When HfCpNCl2 adsorbed on Hf/N-terminated HfN(100) is calculated with rev-vdW-DF2 (remark: the program warned about an electronic state), the nearest surface N distance from adsorbate Hf is 2.28 Å, the shortest Hf_ads–Hf_surf distance is 3.05 Å, the nearest surface Hf distance from adsorbate C is 2.80 Å, the nearest surface Hf distance from adsorbate Cl is 2.52 Å, the nearest surface Hf distance from adsorbate N is 1.94 Å and the longest intra-adsorbate Hf-C bond length is 2.65 Å.